Simulation summary

Within a dielectric-dependent hybrid + spin-orbit coupling, the Sr0.5Ba0.5ZrO3/Ca0.5Ba0.5HfO3 heterojunction, (001) orientation, at the in-plane lattice constant of Sr0.5Ba0.5ZrO3 is found to have a hole barrier from the first layer into the second of 0.086 eV, a calculated first layer's gap of 5.496 eV and a calculated second layer's gap of 6.069 eV.